rhombohedral CsKLiBi in No. 160 | N12-SX | calculated band gap 0.20 eV
trigonal Al3Ga3P4As2 in No. 156 | DFT (PBEsol) | volume 21.1 Å³/atom
orthorhombic WO2Cl2 in No. 26, ε_biax = -3% in the (100) plane, all other strains zero | rVV10 | energy relative to the unstrained cell 23.88 meV/atom | mean in-plane stress, positive in tension -6.132 GPa
tetragonal Ti2Pt2Pd2InAl in No. 115 | hybrid DFT (HSE06) | calculated band gap 0.00 eV
trigonal Al6N2PAs3 in No. 156 | MACE-MPA-0 (machine-learned potential) (remark: without LO-TO splitting) | top optical phonon 723 cm-1
Ag2CuSiS4 in I-4 | r2SCAN+SOC | density of states within about 0.2 eV of the Fermi level 0.781 states/eV per atom
tetragonal Rb2HfCl4Br2 in No. 87 | hybrid DFT (HSE06) (remark: doubtful: it includes the strain energy of another functional's geometry) | energy of formation -2.03 eV/atom
In3Te4 in R-3m, -1.5% uniaxial strain along [1-100] | HISS+SOC | calculated band gap 0.00 eV
hexagonal Ta5VN6 in No. 174 | DFT (LDA) (remark: doubtful: it includes the strain energy of another functional's geometry) | energy of formation -1.57 eV/atom
orthorhombic GeSi5 in No. 44, in the unit cell of SnSi5 | SCAN+rVV10 | calculated band gap 0.84 eV
Ag2ZnGeSe4 in I-42m | GW (G₀W₀@r2SCAN) | calculated smallest direct gap 0.770 eV
HfIrGe2 in P4/nmm | DFT (r2SCAN) | calculated band gap 0.00 eV
tetragonal MgSc3Pd2 in No. 123 | DFT (r2SCAN) | lowest optical phonon at the zone centre (negative if imaginary) 79.74 cm⁻¹
Al3B3As4Sb2 in P3m1, +0.75% biaxial strain in the (0001) plane | AM05 (remark: doubtful: the k-mesh, or the interpolation on it, may be too coarse) | volume 20.0 Å³/atom
monoclinic CdInGaSe2Te2 in No. 5 | DFT (PBEsol) | hole mass (harmonic mean over directions) 0.197 m_e | shear modulus (Hill average) 15.73 GPa | Young's modulus (Hill average) 40.24 GPa | highest zone-centre vibration of the computed cell 235.2 cm⁻¹ | energy of mixing from CdGa2Se2Te2 and CdIn2Se2Te2 in the C2 structure 1.041 meV/atom | Poisson's ratio (Hill average) 0.279
rhombohedral Ga2B2As3Sb in No. 160 | DFT (PBEsol) | elastic constant C44 50.94 GPa | Poisson's ratio (Hill average) 0.225 | Vickers hardness (empirical estimate) 8.836 GPa | longitudinal speed of sound in a polycrystal 5.468 km/s | transverse speed of sound in a polycrystal 3.255 km/s | elastic Debye temperature 401.5 K
rhombohedral GeTe, ε_[11-20] = +1%, uniaxial | PET-OMAD-S (machine-learned potential) | energy relative to the unstrained cell 0.486 meV/atom | uniaxial stress, positive in tension 0.572 GPa
Hg3Ga3S3Te2Se in P31m | rVV10 | density of states within about 0.4 eV of the Fermi level 0.248 states/eV per atom
orthorhombic Fe2BiSbO8 in No. 71, ε_[100] = +1.6%, uniaxial | DFT (r2SCAN) | lowest optical phonon at the zone centre (negative if imaginary) 72.88 cm⁻¹
CaSiF6 in Fm-3m | PET-MAD-S 1.6 (machine-learned potential) (remark: without LO-TO splitting) | top optical phonon 712 cm-1
CuGeBi in P3m1 | DFT (LDA) | calculated band gap 0.00 eV
Y2FeZnC in P4/mmm, +1.2% uniaxial strain along [110] | PET-OMat-S (machine-learned potential) | energy relative to the unstrained cell 0.803 meV/atom | uniaxial stress, positive in tension 1.157 GPa
orthorhombic GaVO4 in No. 63 | PET-MAD-S 1.6 (machine-learned potential) | lowest optical phonon at the zone centre (negative if imaginary) 152.2 cm⁻¹ | mean lattice thermal conductivity at 300 K 13.30 W/(m K) | mean lattice thermal conductivity at 300 K with a single isotope of each element 13.38 W/(m K)
Sc2S3 in Fddd | DFT (PBEsol) | volume 20.5 Å³/atom